Simulation summary

monoclinic IrSb$_{2}$ (P2$_{1}$/c, #14); r2SCAN+rVV10; ΔH$_{f}$: -0.43 eV atom⁻¹